Computed values

Task: estimate the DFT-PBEsol result for VTiCN in No. 123.
Answer: ΔHf -1.20 eV per atom

Q: What does MACE-MPA-0 (machine-learned potential) give for TiZrSi2 in Pmc21?
A: The ΔHf is -0.82 eV per atom.

Task: estimate the DFT-PBEsol result for Ni₃PtGe₄ in No. 123.
Answer: ΔHf -0.11 eV per atom

Q: What does SevenNet-l3i5 (machine-learned potential) give for Cu₂ClF in No. 123 (remark: doubtful: it relaxed to a cell whose proportions differ from the given one's by over 8%)?
A: The ΔHf is -0.54 eV per atom.

Task: estimate the MACE-MPA-0 (machine-learned potential) result for NaCa2Nb3O10 in P4/mmm.
Answer: ΔHf -2.78 eV per atom

Q: What does DFT-PBE give for NbZrF₆ in No. 225?
A: The ΔHf is -2.98 eV per atom.

Task: estimate the SevenNet-l3i5 (machine-learned potential) result for Ga₂Cu₉Au in No. 156.
Answer: ΔHf 0.03 eV per atom

Task: estimate the PBE+rVV10L result for W₃Ta₂CN₄ in No. 8 (remark: doubtful: it includes the strain energy of another functional's geometry).
Answer: ΔHf -0.65 eV per atom

Q: What does rVV10 give for GeBiSbS₄ in No. 160?
A: The ΔHf is -0.39 eV per atom.

Q: What does PBE+U give for CoCdLiF₆ in No. 15?
A: The ΔHf is -2.54 eV per atom.

Task: estimate the PET-OMat-S (machine-learned potential) result for Ta3CN2 in Cm.
Answer: ΔHf -0.91 eV per atom

Task: estimate the DFT-PBE result for Si₅C₃Ge₂ in No. 119.
Answer: ΔHf 0.24 eV per atom

Q: What does DFT-PBE give for TaMn2IrCo2 in Pmma?
A: The ΔHf is -0.08 eV per atom.

Q: What does SevenNet-0 (machine-learned potential) give for ordered Mg₀.₅Zn₀.₅Se in No. 8?
A: The ΔHf is -0.97 eV per atom.

Task: estimate the DFT (LDA) result for W₂TiS₃Se₃ in No. 156 (remark: doubtful: it includes the strain energy of another functional's geometry).
Answer: ΔHf -0.78 eV per atom

Task: estimate the DFT-PBEsol result for YScLa₂O₆ in No. 14.
Answer: ΔHf -3.56 eV per atom